Compound  Space group  System  Theory  Result
Be$_2$Sc  Fd$\bar{3}$m  external pressure of 9 GPa  DFT-PBE  calculated band gap 0.00 eV
Cu$_4$GeP$_{10}$  R3m  -  MACE-MPA-0 (machine-learned potential)  bulk modulus 57 GPa